formula, space group, functional, remark, net magnetization [μB/atom]
BaMgTe2, No. 122, r2SCAN+rVV10, -, 0.00
CuMnVO4, Cmcm, r²SCAN, -, 0.00
La3N11Si6, No. 100, HSE, -, 0.00
B9CsHf3, No. 191, r²SCAN, -, 0.00
Ba3InN, No. 221, r²SCAN, -, 0.00
InN3Ti4, No. 194, r²SCAN, -, 0.00
BiCa6Ge8O24, No. 5, HSE, -, 0.00
ordered InTe0.25Se0.75, No. 160, r2SCAN+rVV10, -, 0.00
Ge6In14PdS28, No. 1, r2SCANh, -, 0.00
C3Ti2Zr2, No. 12, r²SCAN, -, 0.00
Co2LaO8PrSrTh, No. 100, HSE, 4f moments left out, 0.00
BaCs2, No. 194, r2SCAN+rVV10, -, 0.10
S3Ta2, No. 194, r²SCAN, -, 0.00
InGaI3, R-3, r2SCAN+rVV10, -, 0.00
CuGe2O5, No. 11, r2SCAN+U+rVV10, -, 0.00
Al4SiC4, P63mc, r²SCAN, -, 0.00
N8PbSi5Sr, No. 31, HSE, -, 0.00
CdSiAs2, P-4m2, r2SCAN+rVV10, -, 0.00
K2Mo2O8Sn, No. 160, HSE, -, 0.00
BSe, No. 166, r2SCAN+D4, -, 0.00
α-Bi2O3, P21/c, r2SCAN+D4, -, 0.00
pre-perovskite O3PbTi, -, r²SCAN, -, 0.00
Ba3Pd2, P63/mmc, GGA-PBEsol, -, 0.00
HfO5Sc2, No. 63, HSE, -, 0.00